Simulation summary

* gas-phase HfH3Cl + SiH4 ligand-exchange product complex before dissociation into HfH4 and SiH3Cl, singlet: ωB97X-D3(BJ) S − S(separated reactants) at 298 K and 1 bar -138.9 J/(mol K), length of the additional Hf-Si bond between the two reactants 2.65 Å, Mayer bond index of the additional Hf–Si bond joining the two reactants 0.56, length of the additional Hf-H bond between the two reactants 2.14 Å, Mayer bond index of the additional Hf–H bond joining the two reactants 0.24, length of the additional H-Si bond between the two reactants 1.75 Å